DFT results

Task: estimate the GGA-PBEsol result for LiNbFeGa [F4̄3m].
Answer: net magnetic moment μ 0.2 μ_B/atom

Q: What does r2SCAN+rVV10 give for LaNdMn2As2Te2 [P3m1] (remark: 4f moments left out)?
A: The net magnetic moment μ is 0.0 μ_B/atom.

Task: estimate the r2SCAN+rVV10 result for Na₂CuP [Cmcm].
Answer: net magnetic moment μ 0.0 μ_B/atom

Task: estimate the r²SCAN result for BaNi₂Al [Cmme] (remark: the magnetic order is undecided).
Answer: net magnetic moment μ 0.0 μ_B/atom

Q: What does r2SCAN+rVV10 give for CdZn₂Be₂Te₅ [C2]?
A: The net magnetic moment μ is 0.0 μ_B/atom.

Q: What does r²SCAN give for CaZnSnN2 [P21/c]?
A: The net magnetic moment μ is 0.0 μ_B/atom.

Q: What does r²SCAN give for HfVZn₂ [P4̄m2]?
A: The net magnetic moment μ is 0.2 μ_B/atom.

Q: What does r²SCAN give for TbY₇H₁₆ [Fm3̄m] (remark: 4f moments left out)?
A: The net magnetic moment μ is 0.0 μ_B/atom.

Task: estimate the r²SCAN result for Hf₂GaSb₃ [P4̄m2].
Answer: net magnetic moment μ 0.0 μ_B/atom

Q: What does GGA-PBEsol give for TlCu₃Ti₂S₅ [P2₁/m] (remark: the magnetic order is undecided)?
A: The net magnetic moment μ is 0.2 μ_B/atom.

Q: What does r²SCAN give for Ba₃B₁₇O₄ [Pmn2₁]?
A: The net magnetic moment μ is 0.0 μ_B/atom.

Q: What does r²SCAN give for CaPd₂SeO₆ [P2₁/c]?
A: The net magnetic moment μ is 0.0 μ_B/atom.

Q: What does r²SCAN give for Y₂Mg₂O₅ [P2₁/m]?
A: The net magnetic moment μ is 0.0 μ_B/atom.

Q: What does GGA-PBEsol give for MgZnAlNbO₆ [R3]?
A: The net magnetic moment μ is 0.0 μ_B/atom.

Task: estimate the r²SCAN result for LiNbMnAl [F4̄3m].
Answer: net magnetic moment μ 0.5 μ_B/atom

Q: What does r²SCAN give for BaAlRhO4 [P3] (remark: the magnetic order is undecided)?
A: The net magnetic moment μ is 0.0 μ_B/atom.

Q: What does r²SCAN give for SrMn2PtTe6 [C2/m]?
A: The net magnetic moment μ is 0.8 μ_B/atom.

Task: estimate the r2SCAN+rVV10 result for Ru3Te5 [Cmc21].
Answer: net magnetic moment μ 0.0 μ_B/atom

Q: What does r2SCAN+rVV10 give for ZnCoSe₂ [P4̄m2]?
A: The net magnetic moment μ is 0.0 μ_B/atom.

Q: What does r2SCAN+rVV10 give for FeHfNS₂ [R3̄m]?
A: The net magnetic moment μ is 0.0 μ_B/atom.

Task: estimate the r²SCAN result for YAuRu₂O₆ [Cm].
Answer: net magnetic moment μ 0.1 μ_B/atom

Task: estimate the PBE0 result for B₂O₃ [P3₂].
Answer: net magnetic moment μ 0.0 μ_B/atom

Task: estimate the r²SCAN result for Ti₂MnFeRuCu [P4/nmm].
Answer: net magnetic moment μ 0.1 μ_B/atom

Q: What does r²SCAN give for AcS₂ [C2/m]?
A: The net magnetic moment μ is 0.0 μ_B/atom.

Task: estimate the r²SCAN result for Sr2Fe3O6Te [I-42m].
Answer: net magnetic moment μ 0.0 μ_B/atom

Task: estimate the r²SCAN result for Co₃NiSn₂ [P2₁/m] (remark: the magnetic order is undecided).
Answer: net magnetic moment μ 0.6 μ_B/atom

Q: What does r2SCAN+U+rVV10 give for MoF₃ [R3̄c]?
A: The net magnetic moment μ is 0.0 μ_B/atom.

Task: estimate the r2SCAN+rVV10 result for LaSe₂ [P4/nmm].
Answer: net magnetic moment μ 0.0 μ_B/atom

Q: What does r²SCAN give for L12 Ni₃Cu?
A: The net magnetic moment μ is 0.4 μ_B/atom.

Q: What does r2SCAN+U give for Mn2FeAlO6 [R3] (remark: the magnetic order is undecided)?
A: The net magnetic moment μ is 0.0 μ_B/atom.

Q: What does r2SCAN+rVV10 give for Hf₂Te₅ [C2/m]?
A: The net magnetic moment μ is 0.0 μ_B/atom.

Q: What does r2SCAN+rVV10 give for Cr₂RuS₅ [Cm]?
A: The net magnetic moment μ is 0.2 μ_B/atom.